DFT results

HSE06 on r2SCAN geometries gives an O atom (bonded to 2 In and 1 Ga at 1.86 to 2.19 Å) in amorphous InGaZnO4 (defect-free, quenched sample 7) (remark: such values missed their lab check; a learned potential made the glass) a ¹⁷O quadrupole coupling C_Q (eQV_zz/h) of 4.96 MHz. r²SCAN predicts that an O atom (bonded to 3 In at 2.08 to 2.12 Å) in amorphous In-Zn-O with In:Zn = 1:1 (defect-free, quenched sample 1) (remark: such values missed their lab check; a learned potential made the glass) has a ¹⁷O quadrupole coupling C_Q (eQV_zz/h) of 4.29 MHz and a quadrupolar asymmetry parameter η$_{Q}$ of 0.84. HSE06 on r2SCAN geometries gives an O atom (bonded to 1 In, 1 Ga and 1 Zn; to 1 In, 1 Ga and 2 Zn without the defect; 1.61 Å from the defect) at interstitial H (charge +1; as a hydroxyl; nearest metals Zn at 2.3 Å, Ga at 2.4 Å, Ga at 2.7 Å, Zn at 2.9 Å and Zn at 3.1 Å) in amorphous 1:1:2 indium-gallium-zinc oxide (remark: such values missed their lab check; a learned potential made the glass; includes a lasting rearrangement of the glass) a ¹⁷O quadrupole coupling C_Q (eQV_zz/h) of -4.23 MHz. r²SCAN predicts that an O atom (of a hydroxyl; neighbours Ga at 1.97 Å (which has 4 O), Zn at 1.97 Å (4 O), In at 2.33 Å (6 O); H at 0.977 Å; 0.98 Å from the defect) at interstitial H (charge -1; as a hydroxyl; nearest metals Ga at 2.4 Å, Zn at 2.5 Å, Ga at 2.8 Å, Ga at 2.9 Å and In at 3.0 Å) in amorphous 4:2:3 indium-gallium-zinc oxide (remark: such values missed their lab check; a learned potential made the glass; it may ionize in a larger cell; metals trap two of the electrons, and in HSE06 such forms are almost never as stable as charge +1; includes a lasting rearrangement of the glass) has a ¹⁷O quadrupole coupling C_Q (eQV_zz/h) of -6.11 MHz and a quadrupolar asymmetry parameter η$_{Q}$ of 0.62.